Computed values

formula; system; method; remark; result
Pnma PtGe(001)/Pcca BiGaO3(001) interface; -; r²SCAN+rVV10; this method failed a lab check: work of separation; interface separation energy 0.82 J/m²
Ag(001)/YAlO3(100) interface; -; r²SCAN+rVV10; -; interfacial separation 2.17 Å
Cu(111) on BaO(110) (rock salt structure); -; r²SCAN+rVV10; -; interfacial separation 2.59 Å
Pna2_1 CdP2(100)/Fm-3m ZrO2(110) interface; -; r²SCAN+rVV10; -; "interface separation energy 0.97 J/m²; minimum distance across the interface d_min 2.19 Å; potential step due to the interface dipole 0.91 eV"
Pt in place of Er at the interface of Er3Si5(0001) on Si(111); 1.3×10¹⁴ per cm²; DFT-r2SCAN; "another sort of site lies lower; an idealized interface; this method failed its lab check"; "n-type Schottky barrier ΦBn 0.26 eV; ΦBp 0.52 eV"
Pnma PdSi(111)/R-3m AgInO2(01-12) interface; -; r²SCAN+rVV10; this method failed a lab check: work of separation; interface separation energy 1.89 J/m²
Tc solute in Ag; -; DFT-r2SCAN; -; "sensitivity of stacking-fault energy to solute concentration 1.874 mJ/m² per at.%; SFE of the pure metal 18.212 mJ/m²; excess volume per solute atom -0.442 Å^3"
P-4m2 Ga2AsP(112) [zincblende (110)]/P-4m2 AlGaAs2(112) [zincblende (110)] heterostructure, lattice match 3; -; r²SCAN+rVV10 with HSE06 band edges; not checked against measurements; "VBM of Ga2AsP relative to AlGaAs2 0.08 eV; CBM of Ga2AsP relative to AlGaAs2 0.09 eV"